Simulation summary

- cubic calcium hydride fluoride (CaHF) in F-43m, no. 216: PET-MAD-S 1.6 (machine-learned potential) cell volume per atom 13.3 Å³/atom
- defect chalcopyrite ZnGa2S4 in I-4: PBEsol+D3 (remark: doubtful: it includes the strain energy of another functional's geometry) E_form -0.96 eV atom⁻¹
- TaMoN2 in P-6m2: DFT (PBE) E_form -0.89 eV atom⁻¹
- rhombohedral ordered CdSe0.5Te0.5 in R3m, no. 160: DFT (LDA) cell volume per atom 30.2 Å³/atom